With HSE06+D3(BJ), we obtain for neutral interstitial Cu (Cu(i)) in rhombohedral Ga2PbBr6 in R3 (cell size N_atoms = 36) a calculated largest E_g near the Fermi energy of 2.275 eV and a calculated ε(lowest unoccupied) − ε(highest occupied) of 0.000 eV. With DFT-PBEsol, we obtain for an orthorhombic ZrMoSi(001) slab in Pnma (16.3 Å thick film) a mean density of states in a window of roughly ±0.2 eV centred on E_F of 0.547 states/eV per atom. Calculations on a sheet of hexagonal BiTeCl in P6_3mc (2L) with DFT (LDA) (remark: doubtful) yield a valence band maximum below the vacuum level of 5.38 eV. With LAK, we obtain for monoclinic Rb2TeBr3ClI2 in Cm (remark: doubtful) a CBM effective mass of 0.53 m0. Calculations on tetragonal MoFePt14 in P4/mmm with DFT-HSE06 yield a mean density of states in a window of roughly ±0.4 eV centred on E_F of 0.603 states/eV per atom, a spin polarization ratio near the Fermi energy of -18.83 % and a largest local magnetic moment (spin contribution) of 3.835 μ_B. With PET-OMat-S (machine-learned potential), we obtain for a neutral Ti-on-Zr antisite (Ti(Zr)) (site 3 of 4) in orthorhombic Zr5Ti3N4 in Pmm2 (36-atom supercell, referenced to the pure elements) an energy of formation of -0.11 eV. With DFT-PBEsol, we obtain for a (100) film of Pd5Au7 (about 13 Å thick ({10-12} on the underlying hexagonal axes), with Ni for the outermost Au) an electron work function of 5.17 eV. With BEEF-vdW, we obtain for a tetragonal RuNi2Ga3(110) slab in P4/mmm (8.5 Å thick film) a mean density of states in a window of roughly ±0.2 eV centred on E_F of 0.437 states/eV per atom. With EAM (force field), we obtain for tetragonal Cu5Al4 in I4/mmm a lowest Γ-point phonon frequency excluding acoustic modes (imaginary reported as negative) of 133.8 cm-1. Calculations on Ta8CrCo15 in R-3m with MGGAC (remark: doubtful) yield a largest local magnetic moment (spin contribution) of 1.536 μ_B. With HSE03, we obtain for triclinic In3GaS6 in P1 a calculated band gap of 2.04 eV. With DFT-r2SCAN, we obtain for CoSbTe in P21/c a ρ_calc of 8.177 g/cc, a ⟨d_NN⟩ of 2.532 Å, a lattice parameter a of 6.499 Å, a length of lattice vector b of 6.218 Å, a c-axis length of 6.484 Å and an angle β between the conventional lattice vectors a and c of 107.1 °. In the lab, CoSbTe (marcasite type, Pnnm) shows a density of 8.11 g/cm³ (298 K, X-ray density). With DFT-r2SCAN, we obtain for an orthorhombic AgInSe2(100) slab in Pna2_1 (14.6 Å thick film) a valence band maximum below the vacuum level of 5.80 eV. With v2-sregTM, we obtain for a cubic CoSe2(001) slab in Fd-3m (9.6 Å thick film) an electron work function of 5.37 eV. With DFT-PBEsol, we obtain for a neutral Rh-on-Pt antisite (Rh(Pt)) in rhombohedral Sr2Rh3Pt in R-3m (24-atom supercell, referenced to the pure elements) an energy of formation of 1.16 eV. With DFT-PBEsol, we obtain for monoclinic Zr7SnNb2C4N6 in Cm (middle impurity pair) a mean density of states in a window of roughly ±0.4 eV centred on E_F of 0.279 states/eV per atom. Calculations on a neutral vacant Sc site (Va(Sc)) (10-fold site) in monoclinic Sc2CoSi2 in C2/m (30-atom supercell, referenced to the pure elements) with r2SCAN+rVV10 yield an energy of formation of 3.85 eV. With PET-MAD-S 1.6 (machine-learned potential), we obtain for BaCa6 in R-3 a lowest Γ-point phonon frequency excluding acoustic modes (imaginary reported as negative) of 42.60 cm-1. Calculations on a beta-NaBH4(110) slab in P4_2/nmc (9.0 Å thick film) with BEEF-vdW yield a valence band maximum below the vacuum level of 7.49 eV. Calculations on rhombohedral Sc3Rh4Ga in R-3m with MS1 yield a mean density of states in a window of roughly ±0.4 eV centred on E_F of 0.268 states/eV per atom. Calculations on a cubic WPd12(001) slab in Im-3 (7.3 Å thick film) with BLYP yield an electron work function of 4.62 eV. With DFT-HSE06, we obtain for a Fe-for-Mn substitution (Fe(Mn)) in trigonal MoMnInC in P-3m1 (1 in every 8 substituted) a mean density of states in a window of roughly ±0.4 eV centred on E_F of 0.306 states/eV per atom, a spin polarization ratio near the Fermi energy of 9.87 %, a total magnetic moment per cell of 25.88 μ_B and a largest local magnetic moment (spin contribution) of 3.571 μ_B. With DFT-PBEsol, we obtain for a P-for-O substitution (P(O)) in 2H-CuAlO2 in P6_3/mmc (1 in every 16 substituted) an energy of substitution of 7.58 eV. Calculations on a Sb-for-Te substitution (Sb(Te)) (site 1 of 4) in triclinic WSTe in P1 (1 in every 8 substituted) with mBEEF (remark: doubtful: it includes the strain energy of another functional's geometry) yield an energy of substitution of 1.23 eV. Calculations on monoclinic Mg8Pd2Ag4SnSi in C2/m with DFT-PBEsol yield an average volume per atom of 17.7 Å3/atom. With DFT (LDA), we obtain for RhAl6Ge2 in P-62m (remark: doubtful: it includes the strain energy of another functional's geometry) an E_f of -0.29 eV per atom. With vdW-DF-cx, we obtain for rhombohedral VTi3C3N in R3m a mean density of states in a window of roughly ±0.2 eV centred on E_F of 0.343 states/eV per atom. With DFT (LDA), we obtain for an orthorhombic Rh5Sn(010) slab in Cmmm (5.8 Å thick film) an electron work function of 5.08 eV. With DFT-HSE06, we obtain for a monoclinic SrAu3Sn2(110) slab in C2/m (9.2 Å thick film) a mean density of states in a window of roughly ±0.2 eV centred on E_F of 0.270 states/eV per atom. Calculations on Al2Ga2PAs2Sb in P1 with PBE0 (remark: doubtful: it includes the strain energy of another functional's geometry) yield a mixing enthalpy with respect to I-4 Ga4PAs2Sb and I-4 Al4PAs2Sb of 2.652 meV/atom. With TM, we obtain for a Sb-for-Se substitution (Sb(Se)) (site 4 of 7) in trigonal Mo3VSe7Te in P3m1 (1 in every 21 substituted) a mean density of states in a window of roughly ±0.4 eV centred on E_F of 0.295 states/eV per atom, a spin polarization ratio near the Fermi energy of 0.68 %, a total magnetic moment per cell of 3.049 μ_B and a largest local magnetic moment (spin contribution) of 0.914 μ_B. With mBEEF, we obtain for a neutral vacant Sb site (Va(Sb)) (site 5 of 6) in triclinic InGaAl4Sb6 in P1 (24-atom supercell, referenced to the pure elements) (remark: doubtful: it includes the strain energy of another functional's geometry) an energy of formation of 3.43 eV.